Simulation summary

Formula, Space group, Theory, Result, expt.
Li₇Si₂, Fm3̄m, DFT (r2SCAN), calculated density 1.25 g/cc; E_coh 2.09 eV per atom; D(EF) 0.29 per eV per atom, Li7Si2 (Pbam): density = 1.292 g/cm³
MgInGaSe₄, I4̄, r2SCAN+rVV10, calculated density 4.72 g/cc; energy relative to the most stable decomposition products 6 meV atom⁻¹; E_coh 3.53 eV per atom, -
Rb2Zr2O5, C2/m, DFT (r2SCAN), calculated density 4.13 g/cc; energy relative to the most stable decomposition products 65 meV atom⁻¹; E_coh 5.99 eV per atom, -
Li₂VP₂, P4̄m2, DFT (r2SCAN), calculated density 2.40 g/cc; E_coh 3.43 eV per atom; D(EF) 0.15 per eV per atom, -